Computed values

formula; symmetry; functional; remark; m_e* [mₑ]
tetragonal Pb2SiO4; I4/mmm; vdW-DF3-opt2; -; 0.33
B4CO4; I-4; TASK; -; 0.53
orthorhombic Ga3AlAsSb3; Pmm2; HSE06; -; 0.13
monoclinic Cs2SrPb2Se2S2; C2/m; LDA; doubtful; 0.33